Q: What does DFT-HSE06 give for CaMgF4 [P4/nbm]?
A: The theoretical direct band gap is 9.33 eV and the theoretical fundamental gap including spin–orbit effects is 9.32 eV.

Q: What does DFT-HSE06 give for CeTa3O9 [C2/m]?
A: The theoretical direct band gap is 2.59 eV.